PBEsol+DMFT gives a Nb substitutional on Ga (Nb<sub>Ga</sub>) in L12 GaFe<sub>3</sub> (space group Pm-3m) (1 out of 8) a largest long-lived d-shell local moment in the paramagnetic state of 1.797 μB and a largest instantaneous d-shell magnetic moment of 2.328 μB. PBEsol+DMFT predicts that V<sub>8</sub>SeS<sub>3</sub> (space group I4mm) has a largest long-lived d-shell local moment in the paramagnetic state of 0.239 μB, a largest instantaneous d-shell magnetic moment of 1.877 μB and a quasiparticle mass enhancement 1/Z of 1.287. PBEsol+DMFT gives an As substitutional on Fe (As<sub>Fe</sub>) in CsCl-type iron monosilicide (1 out of 16) a largest long-lived d-shell local moment in the paramagnetic state of 0.220 μB and a largest instantaneous d-shell magnetic moment of 1.616 μB. PBEsol+DMFT gives a Mn substitutional on Zn (Mn<sub>Zn</sub>) in sphalerite (zinc monosulfide) (1 out of 16) a largest long-lived d-shell local moment in the paramagnetic state of 4.787 μB and a largest instantaneous d-shell magnetic moment of 4.810 μB. PBEsol+DMFT predicts that B2 FeCo (space group Pm-3m) has a largest long-lived d-shell local moment in the paramagnetic state of 2.320 μB and a largest instantaneous d-shell magnetic moment of 2.621 μB. PBEsol+DMFT predicts that L12 TiIr3 (space group Pm-3m) has a largest long-lived d-shell local moment in the paramagnetic state of 0.031 μB and a largest instantaneous d-shell magnetic moment of 1.565 μB. PBEsol+DMFT gives YMnNi₄ (space group F4̄3m, No. 216) a largest long-lived d-shell local moment in the paramagnetic state of 3.859 μB and a largest instantaneous d-shell magnetic moment of 3.954 μB. PBEsol+DMFT gives Zn substituting for Co in CrMn2Co (space group Fm-3m) (1 in 8) a largest long-lived d-shell local moment in the paramagnetic state of 3.107 μB and a largest instantaneous d-shell magnetic moment of 3.397 μB.